compound; space group; system; functional; remark; highest-frequency Γ mode without LO–TO splitting [cm^-1]
ordered Sn0.5Ge0.25Si0.25; C2, no. 5; -; DFT (PBEsol); without LO-TO splitting; 429
ScTiAl4; F-43m, no. 216; in the ScHfAl4 lattice; DFT (PBEsol); without LO-TO splitting; 494
BiInSb2S6; Cm, no. 8; 8 GPa; rVV10; without LO-TO splitting; 307
LaPdGe2Si; I4mm; -; PET-MAD-S 1.6 (machine-learned potential); without LO-TO splitting; 325
InAl3AsSb3; Cm; +3% biaxial strain in the (001) plane; DFT (PBEsol); without LO-TO splitting; 321
CsMg4PAs2; P4/mmm, no. 123; (100) plane strained biaxially by +1%; DFT (PBEsol); without LO-TO splitting; 314
MgPdAu6; I4/mmm, no. 139; -; PET-OMat-S (machine-learned potential); without LO-TO splitting; 234
NiZrF6; R-3, no. 148; -; SevenNet-l3i5 (machine-learned potential); "doubtful; without LO-TO splitting"; 622
Mg3Pt2Au; P4/mmm, no. 123; -; hybrid DFT (HSE06); without LO-TO splitting; 316
BAl2N3; Cc, no. 9; (100) plane strained biaxially by -1%; DFT (r2SCAN); without LO-TO splitting; 879
ordered Hf0.5Ti0.5SeTe; P-3m1, no. 164; under uniaxial strain of +1.5% in the [11-20] direction; HSE06+D3(BJ); without LO-TO splitting; 305
BaZn2As2; P4/mmm, no. 123; -; DFT (PBEsol); without LO-TO splitting; 174